Computed values

With DFT (r2SCAN), we obtain for the (201) surface of Mg5PdSi (P4/mmm) a surface formation energy of 0.89 J m-2. Calculations on O34RhTa13 (No. 2) with r2SCAN+rVV10 yield a cell volume per atom of 11.7 A^3/atom. With DFT (r2SCAN), we obtain for La2Si2As2P3H (P21) a total magnetic moment per atom of 0.00 Bohr magnetons per atom. Calculations on CdHgZn (No. 69) with r2SCAN+rVV10 yield a calculated energy gap of 0.00 eV. With r2SCAN's bands fitted to HSE06's (with spin-orbit coupling), we obtain for BaO3Pd2 (No. 141) (temperature: 900, bands: hse06, carriers: electrons, doping: 19) an E_g used (HSE06+SOC) of 2.75 eV. Calculations on GeO6SiSn (No. 149) with hybrid DFT (HSE06) yield a calculated lowest direct bandgap of 4.28 eV. With DFT (r2SCAN), we obtain for Bi6O12Pb (No. 2) a calculated energy gap of 1.21 eV. Calculations on KCaVO4 (Cc) with hybrid DFT (HSE06) yield a cell volume per atom of 20.3 A^3/atom. Calculations on GePt2Rb2 (No. 71) with DFT (r2SCAN) yield a shear modulus of elasticity of 23 GPa and a Young's modulus of 58 GPa. Calculations on OsPTe (No. 14) with r2SCAN+rVV10 yield a ΔE_f of -0.44 eV per atom. With r2SCAN+rVV10, we obtain for the AgAlHg2Te4 (110) surface (No. 121) a surface formation energy of 0.35 J m-2. Calculations on Li5N8V4 (No. 1) with DFT-PBEsol yield a ρ_calc of 3.17 g/cm³, an E_compound − E_competing phases of 99 meV per atom and an electronic density of states at the Fermi level N(E_F) of 0.33 per eV per atom. With DFT (r2SCAN), we obtain for the Ag2NbS4Ta (0001) surface (No. 187) a surface formation energy of 0.57 J m-2. With r2SCAN, Reuss's bound at 300 K, we obtain for Br6Ge2Mg (No. 205) a Reuss bulk modulus K_R at 300 K (r2SCAN) of 10.0 GPa. With TASK, we obtain for K2Ge2O3 (R-3m) a calculated offset of the lowest direct gap above the band gap from the TASK meta-GGA of 0.00 eV. With perturbation theory (r2SCAN), we obtain for CaSc2Se4 (P2/m) an optical dielectric constant (AMSET input) of 6.9. With DFT (r2SCAN), we obtain for Rb2Pd3Te4 (Fmmm) (temperature: 300) a r2SCAN Boltzmann-transport lattice thermal conductivity κ_l along the best-conducting direction at 300 K of 0.71 W/m·K, a directionally averaged lattice thermal conductivity κ_l at 300 K for a monoisotopic composition (Peierls–Boltzmann equation, r2SCAN) of 0.53 W/m·K, a 4-phonon to total scattering rate ratio for heat-carrying modes (phonon BTE, r2SCAN, 300 K) of 19.0 %, a phonon MFP at 50% of cumulative κ_L at 300 K from the Boltzmann transport equation with r2SCAN of 9.0 nm, a κ_L along a at 300 K (BTE, r2SCAN) of 0.71 W/m·K and a phonon thermal conductivity along b at 300 K from r²SCAN Boltzmann transport calculations of 0.63 W/m·K. Calculations on AlBe4Pt (No. 216) with DFT (r2SCAN) yield a B_0 of 166 GPa. With r2SCAN+rVV10, we obtain for the GeHgRb2Te6Zn2 (001) surface (No. 15) a surface formation energy of 0.23 J m-2. Calculations on K2MgSiTe4 (No. 121) with r2SCAN+rVV10 yield a B_0 of 22 GPa. With DFT (r2SCAN), we obtain for MgNi3O7 (P-1) a shear modulus of elasticity of 55 GPa and a Young's modulus of 137 GPa. With hybrid DFT (HSE06), we obtain for Ba8Hf3O24Zr5 (No. 221) a bandgap calculated with spin–orbit coupling (SOC) of 4.80 eV. With rev-vdW-DF2, we obtain for Te5Ti (No. 63) a total magnetic moment per atom of 0.00 Bohr magnetons per atom. With DFT (r2SCAN), we obtain for the Sc3SeTe2 (01-18) surface (No. 166) a workfunction of 3.24 eV. Calculations on MgCd3Te4 (P-43m) with r2SCAN+rVV10 yield a ρ_calc of 5.27 g/cm³, an E_compound − E_competing phases of 2 meV per atom and an atomization energy per atom of 2.61 eV per atom. Calculations on the Ca3SnTe4 (100) surface (No. 221) with DFT (r2SCAN) yield a surface formation energy of 0.32 J m-2. With r2SCAN+rVV10, we obtain for GeSi2 (No. 141) a cell volume per atom of 20.8 A^3/atom. Calculations on AgGaTe2 (I-42d) (temperature: 300) with DFT-PBEsol yield a c-axis lattice thermal conductivity at 300 K (BTE, PBEsol) of 2.48 W/m·K. In experiments on it, the thermal conductivity is 1 W/(m K) (chalcopyrite, 300 K). Calculations on molybdenum diselenide (MoSe2) (No. 194) (carriers: holes) with PBEsol, with the gap widened to HSE06's yield an electronic dielectric constant with a scissor shift to the HSE06 band gap of 12.9 and a static relative permittivity ε_r with the bandgap opened to match HSE06 of 13.4. With DFT (r2SCAN), we obtain for Tb4Hf3O12 (P-1) a B_0 of 178 GPa. Calculations on CsHgSmTe3 (No. 63) with HSE06 with spin-orbit coupling where it matters, at 300 K (remark: without spin-orbit coupling) yield a HSE06 density-of-states hole mass m_dh of 0.63 m_e and an electron density-of-states effective mass (HSE06) of 0.31 m_e. Calculations on CuHgInTe4Zn (No. 82) (temperature: 900, bands: hse06, carriers: holes, doping: 19) with strained cells' stresses (r2SCAN) yield a longitudinal elastic constant supplied to AMSET of 74 GPa.